Calculated properties

| Crystal | Space group | System | Theory | Remark | Result |
|---|---|---|---|---|---|
| CH3C(CH2)OH adsorbed on the Mo(110) surface | - | - | detailed balance with unit sticking on rev-vdW-DF2 | this method missed its lab check on binding energies | log₁₀ of the desorption rate coefficient in s⁻¹ at 200 °C -2.0; log₁₀ of the desorption rate coefficient in s⁻¹ at 300 °C 1.5; log₁₀ of the desorption rate coefficient in s⁻¹ at 400 °C 3.9 |
| TiO2 (anatase) with mixed substitutional and interstitial Be doping (1 in place of Ti and 1 interstitial per 8 f.u.) | - | relaxed to zero stress, lowest-energy configuration sampled | r2SCAN+rVV10 | this method missed its lab check; the rutile cell is partly reconstructed; these methods wrongly put other TiO2 phases below rutile | energy relative to rutile 156.3 meV per formula unit |
| aqueous reaction Si(OH)3(C≡CH) + HF → C2H2 + SiF(OH)3 | - | solutes in molecular (undissociated) form, 1 M in pure water, implicit solvation only | ωB97M-V/SMD//B3LYP-D4 | checked against only a few measurements; the continuum hydrates HF too weakly | Gibbs free energy change for the reaction at 25 °C -103.0 kJ/mol; electronic reaction energy ΔE -102.6 kJ/mol |
| Ca5Pd6Ge6 | Im-3m | structure optimized with r2SCAN | HSE06 hybrid DFT | - | ρλ at constant λ 21.3 ×10⁻¹⁶ Ω m² |
| F on O's site in amorphous InGaZnO4 | - | at an O site originally bonded to Ga at 1.81 Å, Zn at 2.00 Å, In at 2.10 Å | HSE06 (relaxed in HSE06) | a learned potential made the glass; not checked against measurements; one site in one model | O vacancy filling energy relative to ½F2 (q = 0 empty, q = +1 filled, EF at the CBM, negative if exothermic) -4.14 eV; O vacancy filling energy relative to ½F2 (q = +2 empty, q = +1 filled, EF at the CBM, negative if exothermic) -4.23 eV |
| amorphous TiO2 film surface with an areal OH density of 4.1/nm² | - | reaction O-H* + MoO2Cl2 → O-MoO2Cl* + HCl, cell footprint 1.46 nm², gas pressure set to 10 Pa | transition-state theory on rev-vdW-DF2//r2SCAN+rVV10 | not checked against measurements; one patch of a glass that a learned potential made | Arrhenius activation energy for product desorption into the gas phase at 250 °C 0.30 eV; log10(k_des/s⁻¹) of the gaseous product at 250 °C 12.3 |
| CoAl | Pm-3m | slip by 1/2[1-11] on (110), under 3% tensile strain along the plane's normal, counting the work against that constant stress | r2SCAN meta-GGA | - | length of the slip vector, b 2.445 angstrom |
| adsorbate-free Ru(0001) | - | C atom (in C2H6ClSi; bonded to 3 H and Si) of reacted SiMe2Cl2 (split into C2H6ClSi (on Ru) and Cl (on Ru)), adsorbed at an areal density of 0.99/nm² | r2SCAN ΔSCF on r2SCAN+rVV10 geometries | not checked against measurements; other products may be lower | core-level C 1s binding-energy shift (relative to C bonded to 3 H and Si in gaseous SiMe2Cl2, after adding the adsorbate-free surface's work function) -1.70 eV; initial-state part of the C 1s shift (relative to C bonded to 3 H and Si in gaseous SiMe2Cl2, after adding the adsorbate-free surface's work function) 0.37 eV; final-state (screening) part of the C 1s shift (relative to C bonded to 3 H and Si in gaseous SiMe2Cl2, after adding the adsorbate-free surface's work function) -2.07 eV |
| CHCC(ads) → CH(ads) + C2(ads) on RuAl(100) with Al termination | - | - | RPBE//rev-vdW-DF2 | - | transition-state energy relative to the adsorbed reactant 2.18 eV |
| am-HfO2 with a surface F concentration of 6.7 at./nm² | - | Cl atom (in ClMoO2; bonded to Mo) of reacted MoO2Cl2 (split into ClMoO2 (on Hf and O) and Cl (on Hf)), adsorbed at an areal density of 0.84/nm² | r2SCAN ΔSCF on r2SCAN+rVV10 geometries | its lab check passed, but had no case like this; one small patch, and a learned potential made the glass; the surface is metastable, as it has a lower form; other products may be lower | Cl 2p3/2 binding energy (referenced to the vacuum level of the adsorbate-free surface, calibrated to one measured line) 205.37 eV |
| NbSi2 | P6_222 | substitutional N (N_Nb) in the off-centre configuration | r2SCAN meta-GGA | not checked against measurements | defect formation energy relative to the lowest-energy N site at the Nb-rich limit where a native defect becomes spontaneous 3.74 eV; defect formation energy relative to the lowest-energy N site at the Si-rich limit where a native defect becomes spontaneous 0.00 eV; formation energy above that of the most favorable N site, for chemical potentials at the middle of their allowed range 1.47 eV |
| a-In-Zn-O (cation ratio In:Zn = 1:3) | - | 12 non-hydroxyl O atoms (those within 4 Å of the defect) at interstitial H (charge -1; as a hydroxyl; nearest metals Zn at 2.4 Å, In at 2.5 Å, Zn at 2.6 Å, In at 2.6 Å and Zn at 2.8 Å) | r2SCAN meta-GGA | not checked against measurements; a learned potential made the glass; metals trap two of the electrons, and in HSE06 such forms are almost never as stable as charge +1; includes a lasting rearrangement of the glass; without the cell's charged background, about 0.2 eV higher per unit of positive charge | mean initial-state O 1s core-level shift (CLS) in binding energy vs. the same atoms without the defect -0.07 eV |
| gas-phase reaction MoCl4(PMe3)2 + H2 → MoHCl3(PMe3)2 + HCl | - | - | transition-state theory on ωB97M-V//PBE0-D3(BJ) | not checked against measurements; oxidative addition wasn't searched | log10(k_obs/s⁻¹) under pseudo-first-order conditions, 100 Pa co-reactant, 200 °C -7.4; log10(k_obs/s⁻¹) under pseudo-first-order conditions, 100 Pa co-reactant, 300 °C -5.4; log10(k_obs/s⁻¹) under pseudo-first-order conditions, 100 Pa co-reactant, 400 °C -4.1 |
| elementary step SiCl3OH* + * → SiCl2OH* + Cl* on tetragonal WSi2(112) with Si termination | - | - | rev-vdW-DF2 | - | dTS(Si-Cl), breaking bond 2.24 angstrom; magnitude of the imaginary frequency at the transition state in the rigid-slab approximation 24 cm⁻¹; net QTAIM charge on the adsorbate in the transition state -0.44 e; ZPE correction to the forward barrier -0.01 eV |
| SiO2 (amorphous, Si-CH3 coverage 4.1 nm⁻²) | - | C atom (in a molecule with no bond to the surface; bonded to 2 C and 2 Co) of intact adsorbed dicobalt hexacarbonyl tert-butylacetylene, adsorbed at an areal density of 0.69/nm² | r2SCAN ΔSCF on r2SCAN+rVV10 geometries | its lab check passed, but had no case like this; one small patch, and a learned potential made the glass | C 1s binding energy (referenced to the vacuum level of the adsorbate-free surface, calibrated to one measured line) 289.38 eV |
| Cl substituting for Al at the coincidence interface of Al3Sc(111) with two sheets of graphene | - | substituting on the most open Al site, one solute atom per 0.87 nm², matched at 3:16 surface cells, rotated by 30°, graphene strained by 1.8% and 1.8% | r2SCAN+rVV10 | not checked against measurements; an idealized interface, with no sites tried inside the graphene; the solute relaxes over 1 Å off that site | energy change on moving the solute from a substitutional site in bulk Al3Sc to the segregation site -2.58 eV |
| gas-phase dissociative ionization e⁻ + TiCl2(OEt) → TiCl(OEt) + Cl⁺ + 2 e⁻ | - | - | PBE0-D3(BJ)//ωB97X-D3(BJ) | not checked against measurements | thermodynamic threshold (T = 0 K) 17.68 eV |
| Ti on Hf's site near the interface of amorphous HfO2 on amorphous SiO2 | - | 0.4 Å into the amorphous HfO2 from interface 2, at a site bonded to 7 O | HSE06 hybrid DFT | one site in one model; a metastable level; the glass itself may hold the carrier; includes a wider rearrangement of the stack; not converged with the cell's size; this method missed its lab check | (-2/-3) charge transition level above the a-HfO2 VBM 4.66 eV; CTL (-2/-3) depth below the a-HfO2 CBM 0.90 eV; (-2/-3) charge transition level above the a-SiO2 VBM 5.13 eV; CTL (-2/-3) depth below the a-SiO2 CBM 2.35 eV |
| gaseous GeCl3(O2CH) | - | name: trichloro(formato)germane | binary-encounter-Bethe (BEB) theory on Hartree-Fock orbitals with an ωB97M-V threshold | not checked against measurements | total ionisation cross section σ_ion for 12 eV electrons 0.133 Å²; total ionisation cross section σ_ion for 15 eV electrons 1.24 Å²; total ionisation cross section σ_ion for 20 eV electrons 4.53 Å²; total ionisation cross section σ_ion for 30 eV electrons 9.62 Å²; total ionisation cross section σ_ion for 50 eV electrons 14.2 Å²; total ionisation cross section σ_ion for 70 eV electrons 15.4 Å² |
| adsorbate-free Si0.5Ge0.5(001)-(2×1) | - | reaction SiH3CH3(g) → SiH2CH3* + H* (dissociative adsorption) at the two atoms of one dimer (bare Si and bare Si), lateral cell area of 2.46 nm² | transition-state theory on HSE06-D3(BJ)//r2SCAN+rVV10 | r2SCAN+rVV10 missed its lab check on barriers; one random arrangement of the alloy | log₁₀ of the first-order rate constant for reaction from the adsorbed state, in s⁻¹, at 800 °C 11.0; log₁₀ of the first-order rate constant for reaction from the adsorbed state, in s⁻¹, at 1000 °C 11.2 |
| atomic nitrogen (one atom) on a pristine freestanding monolayer h-BN nanosheet | - | - | rev-vdW-DF2 on r2SCAN+rVV10 geometries | barely checked against measurements | energy released on binding the free atom at its most stable site 0.52 eV; energy relative to ½ N2 (at its deepest site) 4.60 eV |
| LaCo2B2 | I4/mmm | structure optimized with r2SCAN | HSE06 + Boltzmann transport with a constant relaxation time | the same calculation in r2SCAN missed its lab check on Hall coefficients for a constant mean free path | low-field ordinary Hall constant at 295 K for a field applied along the a direction (positive if hole-like) 1.15 ×10⁻¹⁰ m³/C; initial slope dρ_H/dB of the ordinary Hall resistivity at 295 K for B ∥ c (negative if electron-like) 3.51 ×10⁻¹⁰ m³/C; direction-averaged ordinary low-field Hall coefficient RH at 295 K (negative for electrons) 1.94 ×10⁻¹⁰ m³/C |
| amorphous Si3N4 with surface densities of 4.3 NH2 and 4.3 NH per nm² | - | reaction Mo(CO)6 → Mo(CO)5* + CO at a full inhibitor layer of butanal (bound by butanal → C4H8O*; 0.9 per nm²), cell footprint 1.16 nm², gas pressure set to 10 Pa | transition-state theory on HSE06-D3(BJ)//r2SCAN+rVV10 | not checked against measurements; its edge-sharing tetrahedra may be unusually reactive; one patch of a glass that a learned potential made; the slab has a lower form; with estimated vibrations | log10 of the net turnover frequency in s⁻¹ at 150 °C, neglecting competing reactions -7.3; log10 of the net turnover frequency in s⁻¹ at 250 °C, neglecting competing reactions -6.0; log10 of the net turnover frequency in s⁻¹ at 350 °C, neglecting competing reactions -5.1 |
| coherently strained Pd on Rh(100) | - | - | DFT (PBEsol) | the same calculation in r2SCAN+rVV10 missed its lab check on wetting | incremental formation energy per atom of layer 1 vs. unstrained bulk metal (negative values indicate wetting) -0.36 eV; per-atom energy of added monolayer 2 with the unstrained bulk metal as zero 0.00 eV; per-atom energy of added monolayer 3 with the unstrained bulk metal as zero 0.04 eV; energy per unit area to cover the bare substrate with one monolayer taken from the bulk metal -0.81 J/m²; average energy per atom to desorb the whole first monolayer as free atoms 4.80 eV; E_buried − E_overlayer per film atom, for the first monolayer under the top substrate layer 0.62 eV |
| isolated molybdenum adatom on an unsupported phosphorene monolayer | - | - | r2SCAN+rVV10 | the same atoms are lower as another defect; not checked against measurements | binding energy of the free neutral atom to the sheet (positive if bound) 3.12 eV |
| Pca2_1 Hf0.5Zr0.5O2(111) ferroelectric capacitor with Mo(111) electrodes under short-circuit boundary conditions | - | single-domain ordered-alloy slab with 6 cation planes, bcc molybdenum strained to fit it, atomically abrupt interfaces, polarization measured from the cubic fluorite structure | r2SCAN+rVV10 | this method missed its lab check; the electrode is strained by up to 7.2%; includes any change in the interface's bonding | switching-induced shift of the electron injection barrier (P away from minus toward the electrode) -0.31 eV; Φn(P away from electrode) − Φn(P toward electrode), scaled to a thick film -0.27 eV; effective screening length λ_eff -0.037 angstrom |
| a-In-Zn-O (cation ratio In:Zn = 2:1) | - | O atom (bonded to 4 In; 3.63 Å from the defect) at an O vacancy holding one H (charge -1; as H on metal; the missing O was bonded to 3 In and 1 Zn; nearest metals Zn at 1.8 Å, In at 1.8 Å, In at 2.2 Å, Zn at 2.9 Å and In at 3.2 Å) | HSE06 on r2SCAN geometries | such values missed their lab check; a learned potential made the glass; it may ionize in a larger cell; metals trap two of the electrons, and in HSE06 such forms are almost never as stable as charge +1 | oxygen-17 quadrupolar coupling C_Q -1.27 MHz |
| a-In-Ga-O (cation ratio In:Ga = 1:1) | - | O atom (bonded to 2 In and 1 Ga; 2.92 Å from the defect) at interstitial H (charge -1; as H on metal; nearest metals In at 1.8 Å, Ga at 2.3 Å, Ga at 2.9 Å, In at 3.0 Å and Ga at 3.2 Å) | HSE06 on r2SCAN geometries | such values missed their lab check; a learned potential made the glass; usually not the lowest form at this charge | oxygen-17 quadrupolar coupling C_Q 5.15 MHz |
| oxygen vacancy near the SiO2/Si(110) interface | - | in a-SiO2 4.7 Å from interface 2, at a site bound to 2 Si, Fermi energy at the Si valence-band edge, against the isolated O2 molecule | r2SCAN meta-GGA | one site in one model; not checked against measurements | formation energy (q = +2) 7.65 eV; formation energy (q = +1) 7.87 eV; formation energy (q = 0) 5.24 eV |
| Co at the coincidence interface of Ru(0001) with β-Si3N4(0001) | - | one solute atom per 1.58 nm², matched at 25:3 surface cells, rotated by 30°, Si3N4 strained by 2.6% and 2.6% | r2SCAN meta-GGA | not checked against measurements; an idealized interface, with no sites tried inside the Si3N4; includes a transfer of charge that parted faces wouldn't have | free-surface segregation energy of a solute from a substitutional site in bulk Ru to the Si3N4 fracture surface (negative if bound) -0.16 eV |
| wz-AlN:Mg,Ti with 8.33% Mg and 8.33% Ti as percentages of all cation sites | - | (0001) film, equibiaxial strain -2%, one SQS realization, cell contents Al40Mg4Ti4N48 | DFT-LDA | not checked against measurements | low-frequency dielectric constant for E ⊥ c, clamped cell 8.66; low-frequency dielectric constant for E ∥ c, clamped cell 10.80 |
| titanium adsorption system on fcc copper (110) with one adsorbed atom per cell | - | simulation cell covering 108 Å² of surface | LAK + Boltzmann transport | the same calculation in r2SCAN missed its lab check; a lower electronic state was found but not used | surface diffuseness 1 − p (0 = fully specular) 0.478; Δρ·d per surface, thick-film limit, averaged over current directions 6.31 μΩ cm nm; Δρ·d per surface, thick-film limit, I ∥ [1-10] 5.09 μΩ cm nm; Δρ·d per surface, thick-film limit, I ∥ [001] 7.54 μΩ cm nm; per-defect diffuse scattering cross section 40.0 Å²; ρt (defective) − ρt (clean), scaled to an areal defect density of 1 nm⁻² 5.27 μΩ cm nm |